Calculations on an F atom (in C5HF6O2; bonded to C; F-C 1.33 Å; one of 3 alike) of reacted hexafluoroacetylacetone (enol) (split into C5HF6O2 (on Hf) and H (on O)) on fluorinated monoclinic HfO2(001), with 7.6 bridging F per nm² (coverage 0.95 per nm²) with r2SCAN ΔSCF on r2SCAN+rVV10 geometries (remark: not checked against measurements; one of several forms of this termination; the surface is metastable, as it has a lower form; other products may be lower) yield a core-level F 1s binding-energy shift (relative to F bonded to C in gaseous Hhfac, F-C 1.35 Å) of -0.61 eV, an initial-state part of the F 1s shift (relative to F bonded to C in gaseous Hhfac, F-C 1.35 Å) of 0.18 eV and a final-state (screening) part of the F 1s shift (relative to F bonded to C in gaseous Hhfac, F-C 1.35 Å) of -0.79 eV.